At the r²SCAN level, an interstitial W atom in Al3YN4 (Cm, no. 8) (an ordered alloy) (remark: the guest may have taken a host atom's site; this charge state isn't settled) shows a distance from the W atom to its nearest neighbour, N (charge +6) of 1.84 Å and a distance from the W atom to its nearest neighbour, N (charge +5) of 1.87 Å.

According to DD-RSH-CAM, W on the In site in Al7InN8 (Cm, no. 8) (an ordered alloy) has a distance from the W atom to its nearest neighbour, N (charge +3) of 1.85 Å, a displacement of the W atom from the lattice site (charge +3) of 0.04 Å, a distance from the W atom to its nearest neighbour, N (charge +2) of 1.90 Å, a displacement of the W atom from the lattice site (charge +2) of 0.07 Å, a distance from the W atom to its nearest neighbour, N (charge +1) of 1.96 Å and a displacement of the W atom from the lattice site (charge +1) of 0.12 Å.